DFT (r2SCAN) run on strontium nickel palladium phosphide Sr₂NiPdP₂ [P-6m2] finished: ħω_p = 4.49 eV, rms Fermi velocity ⟨v_F²⟩^(1/2) = 5.39 ×10⁵ m/s, resistivity–mean free path product (ρλ) = 16.1 ×10⁻¹⁶ Ω m², lowest plasma frequency ω_p = 0.49 eV, largest intraband plasma frequency = 5.49 eV, resistivity–mean free path product along the best axis = 10.9 ×10⁻¹⁶ Ω m²
DFT (r2SCAN) run on Ta-W compound TaW₃ [Cmcm] finished: ħω_p = 6.22 eV, rms Fermi velocity ⟨v_F²⟩^(1/2) = 8.38 ×10⁵ m/s, resistivity–mean free path product (ρλ) = 11.5 ×10⁻¹⁶ Ω m², lowest plasma frequency ω_p = 5.49 eV, largest intraband plasma frequency = 6.67 eV, resistivity–mean free path product along the best axis = 10.6 ×10⁻¹⁶ Ω m²
DFT (r2SCAN) run on Ca-Pd-Sn compound Ca₂Pd₆Sn [P-3m1] finished: ħω_p = 4.37 eV, rms Fermi velocity ⟨v_F²⟩^(1/2) = 6.62 ×10⁵ m/s, resistivity–mean free path product (ρλ) = 17.8 ×10⁻¹⁶ Ω m², lowest plasma frequency ω_p = 3.72 eV, largest intraband plasma frequency = 5.44 eV, resistivity–mean free path product along the best axis = 12.6 ×10⁻¹⁶ Ω m²
r²SCAN+rVV10 run on La6As2Se3S [C2/m] finished: ħω_p = 3.64 eV, rms Fermi velocity ⟨v_F²⟩^(1/2) = 5.81 ×10⁵ m/s, resistivity–mean free path product (ρλ) = 22.6 ×10⁻¹⁶ Ω m², lowest plasma frequency ω_p = 3.37 eV, largest intraband plasma frequency = 3.85 eV, resistivity–mean free path product along the best axis = 20.4 ×10⁻¹⁶ Ω m²
DFT (r2SCAN) run on La-Y-Cu compound La₃YCu₄ [P4/mmm] finished: ħω_p = 4.85 eV, rms Fermi velocity ⟨v_F²⟩^(1/2) = 5.61 ×10⁵ m/s, resistivity–mean free path product (ρλ) = 12.3 ×10⁻¹⁶ Ω m², lowest plasma frequency ω_p = 4.07 eV, largest intraband plasma frequency = 5.19 eV, resistivity–mean free path product along the best axis = 10.8 ×10⁻¹⁶ Ω m²
DFT (r2SCAN) run on Sc3ZrGe2C2 [P3m1] finished: ħω_p = 4.32 eV, rms Fermi velocity ⟨v_F²⟩^(1/2) = 7.57 ×10⁵ m/s, resistivity–mean free path product (ρλ) = 21.3 ×10⁻¹⁶ Ω m², lowest plasma frequency ω_p = 0.82 eV, largest intraband plasma frequency = 5.25 eV, resistivity–mean free path product along the best axis = 14.3 ×10⁻¹⁶ Ω m²
DFT (r2SCAN) run on Ce2Zn3Ge6 [Cmcm] finished: ħω_p = 2.22 eV, rms Fermi velocity ⟨v_F²⟩^(1/2) = 3.48 ×10⁵ m/s, resistivity–mean free path product (ρλ) = 40.8 ×10⁻¹⁶ Ω m², lowest plasma frequency ω_p = 1.19 eV, largest intraband plasma frequency = 2.62 eV, resistivity–mean free path product along the best axis = 30.9 ×10⁻¹⁶ Ω m²
DFT (r2SCAN) run on lithium manganese chromium selenide Li₃MnCr₂Se₆ [C2/m] finished: ħω_p = 1.28 eV, rms Fermi velocity ⟨v_F²⟩^(1/2) = 1.77 ×10⁵ m/s, resistivity–mean free path product (ρλ) = 60.7 ×10⁻¹⁶ Ω m², lowest plasma frequency ω_p = 1.01 eV, largest intraband plasma frequency = 1.67 eV, resistivity–mean free path product along the best axis = 37.8 ×10⁻¹⁶ Ω m²
DFT (r2SCAN) run on Sr-Al-Sn compound Sr₂AlSn [P2₁/m] finished: ħω_p = 2.12 eV, rms Fermi velocity ⟨v_F²⟩^(1/2) = 3.48 ×10⁵ m/s, resistivity–mean free path product (ρλ) = 40.9 ×10⁻¹⁶ Ω m², lowest plasma frequency ω_p = 1.27 eV, largest intraband plasma frequency = 2.70 eV, resistivity–mean free path product along the best axis = 27.1 ×10⁻¹⁶ Ω m²
DFT (r2SCAN) run on niobium cobalt boride Nb₂CoB₂ [Cmmm] finished: ħω_p = 3.77 eV, rms Fermi velocity ⟨v_F²⟩^(1/2) = 4.50 ×10⁵ m/s, resistivity–mean free path product (ρλ) = 16.7 ×10⁻¹⁶ Ω m², lowest plasma frequency ω_p = 3.31 eV, largest intraband plasma frequency = 4.21 eV, resistivity–mean free path product along the best axis = 14.1 ×10⁻¹⁶ Ω m²
DFT (r2SCAN) run on Ni-Au-Zn compound Ni₅AuZn₄ [P4/mmm] finished: ħω_p = 5.11 eV, rms Fermi velocity ⟨v_F²⟩^(1/2) = 4.70 ×10⁵ m/s, resistivity–mean free path product (ρλ) = 10.1 ×10⁻¹⁶ Ω m², lowest plasma frequency ω_p = 4.57 eV, largest intraband plasma frequency = 5.36 eV, resistivity–mean free path product along the best axis = 8.88 ×10⁻¹⁶ Ω m²
r²SCAN+rVV10 run on Sr₂GeSbTe₅ [Cmc2₁] finished: ħω_p = 1.77 eV, rms Fermi velocity ⟨v_F²⟩^(1/2) = 4.66 ×10⁵ m/s, resistivity–mean free path product (ρλ) = 77.1 ×10⁻¹⁶ Ω m², lowest plasma frequency ω_p = 0.57 eV, largest intraband plasma frequency = 2.55 eV, resistivity–mean free path product along the best axis = 37.6 ×10⁻¹⁶ Ω m²
DFT (r2SCAN) run on V-Ru-Pd compound V₅Ru₆Pd [Immm] finished: ħω_p = 2.90 eV, rms Fermi velocity ⟨v_F²⟩^(1/2) = 2.51 ×10⁵ m/s, resistivity–mean free path product (ρλ) = 16.8 ×10⁻¹⁶ Ω m², lowest plasma frequency ω_p = 2.61 eV, largest intraband plasma frequency = 3.28 eV, resistivity–mean free path product along the best axis = 13.6 ×10⁻¹⁶ Ω m²
DFT (r2SCAN) run on Ti-V-Zn compound Ti₃VZn₄ [Pmmm] finished: ħω_p = 3.01 eV, rms Fermi velocity ⟨v_F²⟩^(1/2) = 3.34 ×10⁵ m/s, resistivity–mean free path product (ρλ) = 19.0 ×10⁻¹⁶ Ω m², lowest plasma frequency ω_p = 2.40 eV, largest intraband plasma frequency = 3.89 eV, resistivity–mean free path product along the best axis = 11.0 ×10⁻¹⁶ Ω m²
DFT (r2SCAN) run on HfPtAl [P-62m] finished: ħω_p = 3.45 eV, rms Fermi velocity ⟨v_F²⟩^(1/2) = 3.45 ×10⁵ m/s, resistivity–mean free path product (ρλ) = 16.1 ×10⁻¹⁶ Ω m², lowest plasma frequency ω_p = 2.55 eV, largest intraband plasma frequency = 4.76 eV, resistivity–mean free path product along the best axis = 8.88 ×10⁻¹⁶ Ω m²
r²SCAN+rVV10 run on La₄SiAs₂Se [P2/m] finished: ħω_p = 1.57 eV, rms Fermi velocity ⟨v_F²⟩^(1/2) = 4.69 ×10⁵ m/s, resistivity–mean free path product (ρλ) = 98.4 ×10⁻¹⁶ Ω m², lowest plasma frequency ω_p = 1.33 eV, largest intraband plasma frequency = 1.74 eV, resistivity–mean free path product along the best axis = 76.9 ×10⁻¹⁶ Ω m²
DFT (r2SCAN) run on LaAl3Ge2 [P63/mmc] finished: ħω_p = 5.51 eV, rms Fermi velocity ⟨v_F²⟩^(1/2) = 7.86 ×10⁵ m/s, resistivity–mean free path product (ρλ) = 13.6 ×10⁻¹⁶ Ω m², lowest plasma frequency ω_p = 4.19 eV, largest intraband plasma frequency = 6.07 eV, resistivity–mean free path product along the best axis = 11.5 ×10⁻¹⁶ Ω m²
DFT (r2SCAN) run on Mg3CoPd2Sn3 [P-62m] finished: ħω_p = 3.67 eV, rms Fermi velocity ⟨v_F²⟩^(1/2) = 5.44 ×10⁵ m/s, resistivity–mean free path product (ρλ) = 21.1 ×10⁻¹⁶ Ω m², lowest plasma frequency ω_p = 3.43 eV, largest intraband plasma frequency = 4.10 eV, resistivity–mean free path product along the best axis = 17.4 ×10⁻¹⁶ Ω m²
DFT (r2SCAN) run on Hf2V3Ru [R-3m] finished: ħω_p = 3.23 eV, rms Fermi velocity ⟨v_F²⟩^(1/2) = 2.91 ×10⁵ m/s, resistivity–mean free path product (ρλ) = 15.5 ×10⁻¹⁶ Ω m², lowest plasma frequency ω_p = 3.04 eV, largest intraband plasma frequency = 3.60 eV, resistivity–mean free path product along the best axis = 12.5 ×10⁻¹⁶ Ω m²
DFT (r2SCAN) run on yttrium iridium gallium germanide Y₂Ir₄Ga₃Ge [P-4m2] finished: ħω_p = 4.10 eV, rms Fermi velocity ⟨v_F²⟩^(1/2) = 4.88 ×10⁵ m/s, resistivity–mean free path product (ρλ) = 15.3 ×10⁻¹⁶ Ω m², lowest plasma frequency ω_p = 3.08 eV, largest intraband plasma frequency = 4.53 eV, resistivity–mean free path product along the best axis = 12.5 ×10⁻¹⁶ Ω m²
DFT (r2SCAN) run on barium rhodium germanide Ba₂Rh₂Ge [C2/c] finished: ħω_p = 2.56 eV, rms Fermi velocity ⟨v_F²⟩^(1/2) = 3.01 ×10⁵ m/s, resistivity–mean free path product (ρλ) = 25.5 ×10⁻¹⁶ Ω m², lowest plasma frequency ω_p = 1.80 eV, largest intraband plasma frequency = 3.18 eV, resistivity–mean free path product along the best axis = 17.7 ×10⁻¹⁶ Ω m²
DFT (r2SCAN) run on Os₂Eu₂Si₂B [C2/m] finished: ħω_p = 2.11 eV, rms Fermi velocity ⟨v_F²⟩^(1/2) = 1.86 ×10⁵ m/s, resistivity–mean free path product (ρλ) = 22.9 ×10⁻¹⁶ Ω m², lowest plasma frequency ω_p = 1.58 eV, largest intraband plasma frequency = 2.63 eV, resistivity–mean free path product along the best axis = 15.3 ×10⁻¹⁶ Ω m²
r²SCAN+rVV10 run on La8As3NTe4 [R-3m] finished: ħω_p = 2.59 eV, rms Fermi velocity ⟨v_F²⟩^(1/2) = 4.46 ×10⁵ m/s, resistivity–mean free path product (ρλ) = 34.5 ×10⁻¹⁶ Ω m², lowest plasma frequency ω_p = 2.04 eV, largest intraband plasma frequency = 2.82 eV, resistivity–mean free path product along the best axis = 29.4 ×10⁻¹⁶ Ω m²
DFT (r2SCAN) run on Li2Pr2Ge3 [Cmcm] finished: ħω_p = 1.92 eV, rms Fermi velocity ⟨v_F²⟩^(1/2) = 4.35 ×10⁵ m/s, resistivity–mean free path product (ρλ) = 63.5 ×10⁻¹⁶ Ω m², lowest plasma frequency ω_p = 1.36 eV, largest intraband plasma frequency = 2.18 eV, resistivity–mean free path product along the best axis = 48.5 ×10⁻¹⁶ Ω m²
DFT (r2SCAN) run on Y-Mg-Ga compound YMgGa₃ [I-4m2] finished: ħω_p = 4.87 eV, rms Fermi velocity ⟨v_F²⟩^(1/2) = 6.19 ×10⁵ m/s, resistivity–mean free path product (ρλ) = 13.6 ×10⁻¹⁶ Ω m², lowest plasma frequency ω_p = 4.33 eV, largest intraband plasma frequency = 5.82 eV, resistivity–mean free path product along the best axis = 9.14 ×10⁻¹⁶ Ω m²
DFT (r2SCAN) run on Hf-Zr-Zn compound HfZr₂Zn [P4/mmm] finished: ħω_p = 4.21 eV, rms Fermi velocity ⟨v_F²⟩^(1/2) = 3.70 ×10⁵ m/s, resistivity–mean free path product (ρλ) = 11.1 ×10⁻¹⁶ Ω m², lowest plasma frequency ω_p = 3.19 eV, largest intraband plasma frequency = 4.64 eV, resistivity–mean free path product along the best axis = 9.23 ×10⁻¹⁶ Ω m²
DFT (r2SCAN) run on Y-Sc-Ir compound YScIr₄ [F-43m] finished: ħω_p = 2.63 eV, rms Fermi velocity ⟨v_F²⟩^(1/2) = 2.75 ×10⁵ m/s, resistivity–mean free path product (ρλ) = 22.1 ×10⁻¹⁶ Ω m²
DFT (r2SCAN) run on Ta4W3Mo4 [C2/m] finished: ħω_p = 6.03 eV, rms Fermi velocity ⟨v_F²⟩^(1/2) = 7.37 ×10⁵ m/s, resistivity–mean free path product (ρλ) = 10.7 ×10⁻¹⁶ Ω m², lowest plasma frequency ω_p = 5.26 eV, largest intraband plasma frequency = 6.84 eV, resistivity–mean free path product along the best axis = 8.35 ×10⁻¹⁶ Ω m²
r²SCAN+rVV10 run on Ba-Sn-Bi compound BaSnBi [Immm] finished: ħω_p = 3.27 eV, rms Fermi velocity ⟨v_F²⟩^(1/2) = 6.19 ×10⁵ m/s, resistivity–mean free path product (ρλ) = 30.4 ×10⁻¹⁶ Ω m², lowest plasma frequency ω_p = 2.97 eV, largest intraband plasma frequency = 3.46 eV, resistivity–mean free path product along the best axis = 27.8 ×10⁻¹⁶ Ω m²
DFT (r2SCAN) run on Sr-Zn-Al compound Sr₃ZnAl₃ [C2/m] finished: ħω_p = 2.90 eV, rms Fermi velocity ⟨v_F²⟩^(1/2) = 4.38 ×10⁵ m/s, resistivity–mean free path product (ρλ) = 28.0 ×10⁻¹⁶ Ω m², lowest plasma frequency ω_p = 1.51 eV, largest intraband plasma frequency = 4.34 eV, resistivity–mean free path product along the best axis = 13.2 ×10⁻¹⁶ Ω m²
r²SCAN+rVV10 run on Sb₄As₂Se₃ [C2/m] finished: ħω_p = 0.82 eV, rms Fermi velocity ⟨v_F²⟩^(1/2) = 4.15 ×10⁵ m/s, resistivity–mean free path product (ρλ) = 343 ×10⁻¹⁶ Ω m², lowest plasma frequency ω_p = 0.40 eV, largest intraband plasma frequency = 1.28 eV, resistivity–mean free path product along the best axis = 157 ×10⁻¹⁶ Ω m²
DFT (r2SCAN) run on Gd-Sc-Zn compound GdScZn₄ [P6/mmm] finished: ħω_p = 4.40 eV, rms Fermi velocity ⟨v_F²⟩^(1/2) = 5.10 ×10⁵ m/s, resistivity–mean free path product (ρλ) = 13.9 ×10⁻¹⁶ Ω m², lowest plasma frequency ω_p = 3.93 eV, largest intraband plasma frequency = 4.61 eV, resistivity–mean free path product along the best axis = 13.3 ×10⁻¹⁶ Ω m²